Calculated properties

compound; symmetry; case; theory; remark; result
Cs2TiF6 (cesium hexafluorotitanate); Fm-3m, no. 225; (110) slab, 6.4 Å film; r2SCAN meta-GGA; -; CBM depth below vacuum 2.97 eV
Ca2Zn2In; P4/mbm, no. 127; substitutional Pb impurity at the In site (Pb_In), 1 in 6; optPBE-vdW; doubtful: it includes the strain energy of another functional's geometry; substitutional energy 0.00 eV
RbK₂H₂F; I4/mmm, No. 139; neutral rubidium antisite on the potassium site, 30-atom simulation cell; MN12-SX; -; "theoretical max. energy gap near EF 4.096 eV; theoretical energy of the lowest unoccupied state relative to the highest occupied state 4.096 eV"
LaScP; I4/mmm, no. 139; (100) slab, 4.2 Å film; rev-vdW-DF2; -; density of states N(E) averaged over approximately EF ± 0.2 eV 1.470 states/eV per atom
CoTeS; -; 2D sheet; DFT (PBEsol); doubtful; WF 4.27 eV
LaIrCoO6; P312; (11-20) surface, 5.0 Å film; r2SCAN+rVV10; -; maximum atom-resolved spin moment 2.752 μ_B
LaNbPO; P4/nmm; (100) surface, 10.0 Å film; HSE06 hybrid DFT; -; theoretical Eg 0.00 eV
ScMoO4F; C2/m, no. 12; (110) slab, 10.5 Å film; DFT (PBEsol); -; ionization potential (IP) 8.60 eV
Ag2Fe2Rh8AlGa3; I4/mmm, no. 139; -; HSE06 hybrid DFT; doubtful: it includes the strain energy of another functional's geometry; enthalpy of mixing ΔH_mix from the P4/mmm end members AgFeRh4Al2 and AgFeRh4Ga2 -5.455 meV atom⁻¹
Ge2Si3C3; Pm, no. 6; substitutional Al impurity at the C site (Al_C) (site 1 of 3), 1 in 12; r2SCAN meta-GGA; -; density of states N(E) averaged over approximately EF ± 0.4 eV 0.092 states/eV per atom
θ-CuGa2; P4/mmm, no. 123; -; DFT (PBEsol); -; density of states N(E) averaged over approximately EF ± 0.4 eV 0.263 states/eV per atom
PdNb2Te6; C2/m; sheet, 2 layers; r2SCAN+D3(BJ)-ATM; -; density of states N(E) averaged over approximately EF ± 0.2 eV 0.274 states/eV per atom
Mg7HgS2Te6; Pm, no. 6; -; DFT (PBEsol); -; "directionally averaged hole effective mass (harmonic mean) 0.358 m_e; enthalpy of mixing ΔH_mix from the R3m end members Mg4STe3 and Hg4STe3 -9.334 meV atom⁻¹"
L12 Pt3Ag; -; substitutional Ga impurity at the Pt site (Ga_Pt), 3.7% Ga; OFR2; -; density of states N(E) averaged over approximately EF ± 0.4 eV 0.809 states/eV per atom
LaZnAs2; P4/nmm; -; DFT (PBEsol); -; lowest zone-center optical phonon frequency (negative if imaginary) 55.52 cm^-1
Sc2FePt; Fm-3m, no. 225; substitutional Al impurity at the Fe site (Al_Fe), 1 in 8; r2SCAN meta-GGA; -; "density of states N(E) averaged over approximately EF ± 0.4 eV 0.893 states/eV per atom; spin polarization near the Fermi level -44.44 %; maximum atom-resolved spin moment 1.686 μ_B"
B20 RuGe; P213; Zr substituting for Ru, 1 in 16; AM05; doubtful; "cell spin magnetic moment 0.106 μ_B; maximum atom-resolved spin moment 0.013 μ_B"
Mg2ScSn3; Cmmm; (010) surface, 7.1 Å film; r2SCAN+D3(BJ)-ATM; -; density of states N(E) averaged over approximately EF ± 0.2 eV 0.368 states/eV per atom
Nb4Mn5Al; P4/mmm, no. 123; (110) slab, 6.4 Å film; DFT (PBEsol); -; "density of states N(E) averaged over approximately EF ± 0.2 eV 0.979 states/eV per atom; spin polarization near the Fermi level -48.68 %; maximum atom-resolved spin moment 2.218 μ_B"
CaTaGe; P4/nmm; (101) surface, 7.2 Å film; AM05; -; density of states N(E) averaged over approximately EF ± 0.2 eV 0.684 states/eV per atom
SrSiO3; Pna21; Ge substituting for Si, 1 in 8; HSE06 hybrid DFT; -; substitutional energy 3.75 eV
Sc3TiN4; Cmmm, no. 65; neutral antisite Ti on the Sc sublattice (Ti_Sc) (site 1 of 2), 32-atom cell, from the pure elements; HSE06 hybrid DFT; doubtful: it includes the strain energy of another functional's geometry; ΔEf 0.96 eV
Sr3IrN3; P63/m, no. 176; (0001) slab, 5.2 Å film; r2SCAN meta-GGA; -; WF 2.67 eV
ordered HfS0.5Se1.5; -; 2D sheet; DFT-LDA; -; ionization potential (IP) 5.92 eV